Calculated properties

Formula; Space group; Method; States at Fermi level with spin-orbit coupling [per eV per atom]
BaSrIrSi; R3m; r²SCAN+rVV10; 0.74